TaNbVN3 (P3m1), neutral Nb-on-V antisite, 24-atom cell, from the pure elements; PBEsol; energy of formation: -0.12 eV
B2NP (P3m1), neutral point defect N_P, 36-atom supercell, referenced to the pure elements; PET-OMat-S (machine-learned potential); energy of formation: -1.76 eV
BiSb3Te6, neutral point defect V_Te (site 1 of 6) in a sheet, 20-atom supercell, referenced to the pure elements; PBE (remark: doubtful: it includes the strain energy of another functional's geometry); energy of formation: 1.19 eV
Ga4AlAs5 (I-4), neutral As vacancy (next to 4 Ga), 40-atom cell, from the pure elements; PBE (remark: doubtful: it includes the strain energy of another functional's geometry); energy of formation: 2.97 eV